Calculated properties

We ran DFT-PBEsol on trigonal Na2IrF6 [P-31m, #162] (at p = 2.5 GPa) and found that its average DOS within approximately ±0.2 eV of the Fermi level is 0.830 states/eV per atom, its spin polarisation near the Fermi level is -98.00 % and its largest local spin magnetic moment μ_spin is 0.550 μB.